Computed values

Task: estimate the r²SCAN result for Ti on Hf's site next to interstitial H in HfZrO4 (Pc) (polar orthorhombic phase, Hf and Zr in alternate (001) planes, charge +1, C1 symmetry, local vibrational mode: the highest of 2, mainly a stretch of O-H).
Answer: 1D anharmonic fundamental frequency along this mode 3453 cm⁻¹, anharmonic first-overtone frequency 6728 cm⁻¹, anharmonically corrected fundamental band position after H-to-D exchange 2545 cm⁻¹, anharmonic isotopic frequency ratio ν_H/νD 1.357 and relative anharmonic shift from the harmonic wavenumber -4.7 %